DFT results

Q: What does BLYP give for a La<sub>5</sub>Ir<sub>2</sub>Zn<sub>5</sub>(100) slab [C2/m] (17.2 Å film)?
A: The density of states within about 0.2 eV of the Fermi level is 0.880 states/eV per atom.

Task: estimate the r²SCAN result for an AgAl<sub>6</sub>(001) slab [I4/mmm] (13.7 Å film).
Answer: surface energy 1.25 J/m2

Task: estimate the HSE result for Sr<sub>3</sub>La<sub>4</sub>O<sub>9</sub> [R3].
Answer: density 5.392 g/cm³, mean distance to the nearest neighbour 2.356 Å, lattice constant a 6.187 Å, lattice constant c 26.82 Å and mean distance from Sr to its 3 nearest neighbours 2.471 Å

Task: estimate the r²SCAN+SOC result for a Hf<sub>2</sub>In<sub>5</sub>(100) slab [P4/mbm] (5.1 Å film).
Answer: work function 4.27 eV

Task: estimate the GGA-PBEsol result for YGa<sub>3</sub>Cu<sub>4</sub>O<sub>8</sub> [C2/m].
Answer: mean electron mass 0.48 m_e

Q: What does r²SCAN give for a neutral vacancy on the Sr sublattice (V<sub>Sr</sub>) (site 1 of 2) in RaSr<sub>3</sub>S<sub>4</sub> [Cmmm] (32-atom cell, from the pure elements)?
A: The defect formation energy is 8.26 eV.

Q: What does WC give for a Rh<sub>2</sub>AgZn<sub>3</sub>(110) slab [P4/mmm] (8.6 Å film)?
A: The work function is 4.56 eV.

Q: What does GGA-PBEsol give for Zr<sub>3</sub>CoNi<sub>2</sub>Al<sub>3</sub> [P-62m]?
A: The bulk modulus is 150 GPa.

Q: What does r²SCAN give for Ni<sub>2</sub>SnAs [Pmmn]?
A: The density of states within about 0.4 eV of the Fermi level is 0.499 states/eV per atom.

Task: estimate the r²SCAN result for a neutral Ga-on-In antisite defect (Ga<sub>In</sub>) in CdInGaSe<sub>2</sub>Te<sub>2</sub> [C2] (35-atom cell, from the pure elements).
Answer: defect formation energy 0.12 eV

Task: estimate the r²SCAN result for a Co dopant on an Al site (Co<sub>Al</sub>) in Nb<sub>4</sub>AlC<sub>3</sub> MAX phase (25% Co).
Answer: density of states within about 0.4 eV of the Fermi level 0.372 states/eV per atom, spin polarisation near the Fermi level -5.31 %, net spin moment of the cell 1.324 μB and largest spin moment on one atom 1.600 μB

Q: What does GGA-PBEsol give for a neutral Mo vacancy in NbV2Mo [P4/mmm] (32-atom cell)?
A: The density of states within about 0.4 eV of the Fermi level is 1.258 states/eV per atom.